Computed values

LDA on r2SCAN+rVV10 geometries gives an unsupported (-111) nanosheet comprising 6 cationic layers of m-Hf₀.₅Zr₀.₅O₂ (P21/c) (Hf and Zr in alternate planes, with 2 H2O taken up on each face, doped with 2 N for O and 1 O vacancy per 44 Å² cell, dopants in the middle layers) (remark: not checked against measurements; sensitive to the arrangement of H; its sign can depend on which middle layer the dopants took) a change on doping in the vacuum-level step (face with the higher vacuum level before doping minus face with the lower vacuum level before doping) of 0.23 eV.